Simulation summary

At the r2SCAN level, Ir substituting for Rh in Li2RhGa [F-43m] (1 in 8) shows a density of states within about 0.4 eV of the Fermi level of 0.306 states/eV per atom. At the LDA level, Mn2Fe3Co3 [R-3m] shows a density of states within about 0.4 eV of the Fermi level of 1.111 states/eV per atom, a spin polarisation near the Fermi level of 15.39 % and a largest spin moment on one atom of 2.529 μB.